DFT results

ωB97X-D3(BJ) run on reactant complex of the gas-phase reaction MoH2Cp2 + Si(OCH3)(OSiH3)3 → MoH(CH3O)Cp2 + SiH(OSiH3)3, singlet; second reactant: a molecular model of a methoxy group; surface modeled: silica finished: Mo-H distance (bond that the reaction breaks) = 1.67 Å, Mo-H Mayer bond order (bond that the reaction breaks) = 0.81, Si-O distance (bond that the reaction breaks) = 1.63 Å, Si-O Mayer bond order (bond that the reaction breaks) = 1.23, Mo-O distance (bond that the reaction forms) = 4.46 Å, Mo-O Mayer bond order (bond that the reaction forms) = 0.00
ωB97X-D3(BJ) run on the transition state of the gas-phase abstraction MoHCp(CO)3 + Cl → MoCp(CO)3 + HCl, doublet path finished: Mo-H distance (breaking bond) = 1.76 Å, Mo-H Mayer bond order (breaking bond) = 0.57, Cl-H distance (forming bond) = 1.89 Å, Cl-H Mayer bond order (forming bond) = 0.18
ωB97X-D3(BJ) run on the transition state of the gas-phase insertion MoH2(EtCp)2 + SiF2 → MoH(SiHF2)(EtCp)2, singlet path finished: Mo-H distance (breaking bond) = 2.54 Å, Mo-H Mayer bond order (breaking bond) = 0.17, Mo-Si distance (forming bond) = 2.32 Å, Mo-Si Mayer bond order (forming bond) = 1.02, Si-H distance (forming bond) = 1.52 Å, Si-H Mayer bond order (forming bond) = 0.78
ωB97X-D3(BJ) run on gas-phase protolysis MoH2(EtCp)2 + CH3OH → MoH(CH3O)(EtCp)2 + H2 finished: Mo-H distance (reacting bond in the first reactant) = 1.67 Å, Mo-H Mayer bond order (reacting bond in the first reactant) = 0.84, Hirshfeld charge on the Mo in the first reactant = 0.35 e, H-O distance (reacting bond in the second reactant) = 0.96 Å, H-O Mayer bond order (reacting bond in the second reactant) = 0.98
ωB97X-D3(BJ) run on transition state of the gas-phase protolysis MoH2Cp2 + CH3CH(CH3)OH → MoH(CH3CH(CH3)O)Cp2 + H2, singlet path finished: Mo-H distance (breaking bond) = 2.39 Å, Mo-H Mayer bond order (breaking bond) = 0.35, H-O distance (breaking bond) = 1.32 Å, H-O Mayer bond order (breaking bond) = 0.27, Mo-O distance (forming bond) = 2.66 Å, Mo-O Mayer bond order (forming bond) = 0.31
ωB97X-D3(BJ) run on the transition state of the gas-phase abstraction MoH2Cp2 + F → MoHCp2 + HF, doublet path finished: Mo-H distance (breaking bond) = 1.68 Å, Mo-H Mayer bond order (breaking bond) = 0.67, F-H distance (forming bond) = 1.60 Å, F-H Mayer bond order (forming bond) = 0.15